LAK on r2SCAN geometries run on InGaZnO4 (amorphous), O atom (bonded to 1 In, 1 Ga and 1 Zn; 3.87 Å from the defect) at interstitial H (charge +1; as a hydroxyl; nearest metals Ga at 2.5 Å, Zn at 2.6 Å, Zn at 2.7 Å, In at 2.7 Å and Zn at 3.1 Å) (remark: such values missed their lab check; a learned potential made the glass) finished: oxygen-17 quadrupolar coupling C_Q = 4.48 MHz